DFT results

formula & symmetry & system & method & remark & result \\
\hline
trigonal strontium magnesium arsenide (SrMg$_{2}$As$_{2}$) & P$\bar{3}$m1 & - & r2SCAN, without spin-orbit coupling, over all directions & - & CBM effective mass 0.39 m₀ \\
monoclinic copper tantalum oxide (CuTaO$_{3}$) & C2/m & - & r2SCAN+U+rVV10 & - & E$_{form}$ -2.31 eV per atom \\
tetragonal calcium thorium nitride (CaThN$_{2}$) & I4$_{1}$/amd & - & DFT (r2SCAN) & - & average volume per atom 16.7 Å3/atom \\
zincblende AlP & - & - & HSE06 with spin-orbit coupling where it matters, averaged at 300 K, over all directions & - & avg. m$_{h}$* at the HSE06 level 0.68 m₀ \\
tetragonal vanadium oxide (V$_{2}$O$_{5}$) & P$\bar{4}$m2 & - & DFT (r2SCAN) & no self-trapped carrier was found & self-trapping energy E$_{ST}$ for electrons 0.00 eV \\
BaPbHf2O6 & Fm-3m & - & DFT (r2SCAN) & - & r2SCAN high-frequency relative permittivity 5.18 \\
tetragonal LaNi$_{2}$Si$_{2}$O & I4/mmm & - & DFT (r2SCAN) & - & incompressibility 144 GPa \\
orthorhombic titanium molybdenum nitride (TiMoN$_{2}$) & Pmm2 & (013) face & DFT (r2SCAN) & - & specific surface energy 2.82 J m⁻² \\
tetragonal calcium bismuth oxide (CaBi$_{2}$O$_{6}$) & I4/m & - & DFT (r2SCAN) & - & average volume per atom 17.6 Å3/atom \\
Y5HfN6 & C2/m & - & DFT (r2SCAN) & - & incompressibility 186 GPa \\
rhombohedral magnesium titanium nitride (Mg$_{2}$Ti$_{3}$N$_{2}$) & R$\bar{3}$m & - & DFT (r2SCAN) & - & E$_{form}$ -1.15 eV per atom \\
tetragonal iridium tantalum oxide (Ir$_{2}$TaO$_{6}$) & P4$_{2}$/mnm & - & DFT (r2SCAN) & - & shear modulus G 91 GPa; E-modulus 247 GPa \\
trirutile-type Al$_{2}$TeO$_{6}$ & - & (101) face & DFT (r2SCAN) & - & specific surface energy 1.52 J m⁻² \\
monoclinic intermetallic Sc$_{2}$Rh$_{3}$Al$_{9}$ & C2/c & (312) face & DFT (r2SCAN) & - & specific surface energy 1.89 J m⁻² \\
monoclinic Cs$_{2}$LuMg$_{2}$ScSe$_{6}$ & P2$_{1}$/c & - & hybrid DFT (HSE06) & - & theoretical band gap E$_{g}$ 3.06 eV \\
orthorhombic magnesium tantalum oxide (MgTa$_{2}$O$_{6}$) & Pbcn & - & DFT (r2SCAN) & - & E$_{form}$ -3.13 eV per atom \\
orthorhombic scandium iridium vanadium oxide (ScIrV$_{2}$O$_{8}$) & Pnnm & - & r2SCAN+U & - & D$_{calc}$ 5.17 g/cm³ \\
monoclinic BiSbO$_{4}$ & P2/c & - & DFT (r2SCAN) & - & E$_{form}$ -1.45 eV per atom \\
monoclinic GeSi$_{4}$H$_{2}$Br & C2/m & - & hybrid DFT (HSE06) & - & theoretical minimum direct energy gap 2.14 eV; bandgap calculated with spin–orbit coupling (SOC) 1.95 eV \\
orthorhombic uranium hafnium carbide (UHf$_{3}$C$_{4}$) & Cmmm & - & DFT (r2SCAN) & - & incompressibility 230 GPa \\
orthorhombic calcium tin oxide (Ca$_{6}$SnO$_{8}$) & Cmmm & - & hybrid DFT (HSE06) & - & theoretical minimum direct energy gap 5.00 eV; D$_{calc}$ 3.80 g/cm³; formation energy ΔE$_{cp}$ relative to the most competing phases 66 meV atom⁻¹ \\
cubic nickel vanadium technetium oxide (NiVTcO$_{7}$) & P2$_{1}$3 & - & r2SCAN+U+rVV10 & - & incompressibility 14 GPa \\
tetragonal tantalum vanadium carbide (Ta$_{4}$VC$_{5}$) & I4/m & - & DFT (r2SCAN) & - & shear modulus G 219 GPa; E-modulus 534 GPa \\
AgCu2TaTe2S2 & P2 & - & DFT (r2SCAN) & - & theoretical band gap E$_{g}$ 1.53 eV \\